[PET-OMat-S (machine-learned potential)] SiC in P63/mmc, #194: energy difference ΔE with respect to the P63mc phase = 787.6 meV/atom